{"compound": "scheelite-type strontium molybdate(VI)", "space_group": "I41/a, No. 88", "lab value": "shear modulus 33 GPa, Young's modulus 87 GPa", "method": "r²SCAN", "G-modulus [GPa]": 36, "Young's modulus E [GPa]": 92}
{"compound": "Ag2 Ru1 Ti2", "space_group": "I4/mmm, No. 139", "method": "r²SCAN", "G-modulus [GPa]": 39, "Young's modulus E [GPa]": 108}
{"compound": "F6 Fe1 Na1 Rb2", "space_group": "Fm-3m, No. 225", "method": "r²SCAN+U", "G-modulus [GPa]": 28, "Young's modulus E [GPa]": 71}
{"compound": "Rb5Ba4Ta4O16", "space_group": "Cmmm", "method": "r²SCAN+rVV10", "G-modulus [GPa]": 26, "Young's modulus E [GPa]": 63}